Computed values

Formula  Symmetry  Case  Theory  Remark  Result
Ag/ZnSe(110) contact  -  -  r2SCAN  -  interface energy per unit area 0.813 J/m^2
antimonene on WSTe  -  -  r2SCAN+rVV10 with HSE06 band edges  this method failed a lab check: barrier for holes  valence-band offset (WSTe minus antimonene) 0.177 eV
InAsSb (Sb fraction 0.875)/InSb heterojunction (substrate: InAs$_{0.125}$Sb$_{0.875}$(110))  -  -  HSE06 + spin-orbit coupling  a layer has next to no gap  conduction-band offset (InSb minus InAs$_{0.125}$Sb$_{0.875}$) 0.219 eV; valence-band offset (InAs$_{0.125}$Sb$_{0.875}$ minus InSb) -0.0898 eV; theoretical band gap of InAs$_{0.125}$Sb$_{0.875}$ -0.0193 eV; theoretical band gap of InSb 0.110 eV
tetragonal BaTiO$_{3}$(100) on RuTe$_{2}$(100)  -  -  r2SCAN+rVV10 with HSE06 band edges  -  valence-band offset (BaTiO$_{3}$ minus RuTe$_{2}$) -1.35 eV; conduction-band offset (BaTiO$_{3}$ minus RuTe$_{2}$) 1.23 eV
MoTeS/BiOI heterobilayer  -  -  r2SCAN+rVV10 with HSE06 band edges  this method failed a lab check: barrier for holes  valence-band offset (BiOI minus MoTeS) -0.570 eV
MnTe(0001)/rhombohedral Ga$_{2}$O$_{3}$(0001)  -  -  r2SCAN+rVV10  -  ideal work of separation (W$_{sep}$) 0.317 J/m^2; minimum atom–atom distance between film and substrate 2.90 Å; interfacial dipole -1.43 eV
VTc(110)/Zr$_{3}$Al$_{3}$C$_{5}$(0001)  -  -  r2SCAN+rVV10  -  ideal work of separation (W$_{sep}$) 3.53 J/m^2; minimum atom–atom distance between film and substrate 2.53 Å; contact potential difference Φ(VTc) − Φ(Zr$_{3}$Al$_{3}$C$_{5}$) 2.15 eV
Si(111) on BeO$_{2}$H$_{2}$(001), coincidence cell 2  -  -  r2SCAN+rVV10 with HSE06 band edges  -  valence-band offset (Si minus BeO$_{2}$H$_{2}$) 5.75 eV; conduction-band offset (Si minus BeO$_{2}$H$_{2}$) -0.734 eV
P21/c Ba3P14(010) on Pbam Ca2SnO4(101)  -  -  r2SCAN+rVV10  -  ideal work of separation (W$_{sep}$) 0.950 J/m^2; minimum atom–atom distance between film and substrate 2.47 Å; interfacial dipole 1.39 eV
Im-3m Ta(100) on P4/nmm AgLaOS(001)  -  -  r2SCAN+rVV10  -  minimum atom–atom distance between film and substrate 2.47 Å; interfacial dipole 0.837 eV
Ag(111)/WC-terminated W$_{2}$C(110)  -  -  r2SCAN+rVV10  -  separation work 2.37 J/m^2; adhesion energy W$_{ad}$ (capped at twice the metal's surface energy) 2.37 J/m^2; equilibrium wetting angle θ$_{eq}$ 23.7 °; metal–substrate distance 1.86 Å
TiAl$_{3}$(001)/ZrIr$_{3}$(100)  -  -  r2SCAN+rVV10  -  ideal work of separation (W$_{sep}$) 7.02 J/m^2; minimum atom–atom distance between film and substrate 2.61 Å; contact potential difference Φ(TiAl$_{3}$) − Φ(ZrIr$_{3}$) -0.886 eV
Y2Ga7  C2/m  (110) surface  r2SCAN  -  surface energy 0.9 J/m^2
YNi$_{2}$(110)/Ba$_{2}$SnO$_{4}$(001) stack  -  -  r2SCAN+rVV10 with HSE06 band edges  this method failed a lab check: a barrier's change between two metals on one substrate  n-type Schottky barrier 0.204 eV; p-type Schottky barrier 4.22 eV
NiB(010)/GeAsSe(001)  -  -  r2SCAN+rVV10  this method failed a lab check: work of separation  ideal work of separation (W$_{sep}$) 0.523 J/m^2
P-4m2 AlGaAs2(100) [zincblende (110)] on I-42d CuAlSe2(101), fit 3  -  -  r2SCAN+rVV10  -  ideal work of separation (W$_{sep}$) 0.629 J/m^2; minimum atom–atom distance between film and substrate 2.43 Å; interfacial dipole -0.272 eV